1. ordered Hf0.5Ti0.5TaSi4 in P2: rev-vdW-DF2 enthalpy of formation -0.45 eV/atom
2. Bi2CaAg4 in C2/m: PBEsol enthalpy of formation -0.19 eV/atom
3. quaternary Heusler CoFeCrGe: SCAN+rVV10 (remark: doubtful: it includes the strain energy of another functional's geometry) enthalpy of formation -0.07 eV/atom
4. Ni3Ru3Co in Imm2: PET-OMat-S (machine-learned potential) enthalpy of formation 0.13 eV/atom
5. Zn5CoSc6 in Immm: r2SCAN enthalpy of formation -0.39 eV/atom
6. HgF in Fm-3m: RPA@r2SCAN enthalpy of formation -0.74 eV/atom [measured: Hg2F2 (I4/mmm): formation enthalpy -485.34 kJ/mol (298 K)]
7. Al2Pd in Fm-3m: r2SCAN enthalpy of formation -0.64 eV/atom
8. Sn2AgAu2Ni3 in Amm2: PET-OMat-S (machine-learned potential) enthalpy of formation 0.01 eV/atom
9. Rh5NiCu4 in P3m1: SevenNet-0 (machine-learned potential) enthalpy of formation 0.05 eV/atom
10. CrGaInScO6 in R3: mBEEF (remark: doubtful: it includes the strain energy of another functional's geometry) enthalpy of formation -2.48 eV/atom
11. ordered SnS0.5Se1.5 in Cm, Cm configuration, 46% heteroatomic pairs: SevenNet-l3i5+D3(BJ) (machine-learned potential) enthalpy of formation -0.29 eV/atom
12. ordered Hf0.5Zr0.25Ti0.25O2 in I-42m: r2SCAN enthalpy of formation -3.72 eV/atom
13. Y2IrZn in P4/mmm: AM05 enthalpy of formation -0.56 eV/atom
14. Tl2TeO2F4 in I4/m: LDA (remark: doubtful: it includes the strain energy of another functional's geometry) enthalpy of formation -1.74 eV/atom
15. RbScS2 in P63/mmc: LDA enthalpy of formation -1.91 eV/atom
16. Ge4SeTe3 in Cm: PBEsol enthalpy of formation -0.14 eV/atom